First-principles data

MgScCu4 in F-43m, +1% uniaxial strain along [111]; r2SCAN; a: 7.015 Å; volumetric mass density: 6.225 g cm⁻³; mean distance to the closest neighbouring atom: 2.610 Å; smallest first-neighbour distance of copper: 2.461 Å; first-shell Cu bond distance (max.): 2.501 Å; avg. transverse strain ε$_T$: -0.224 %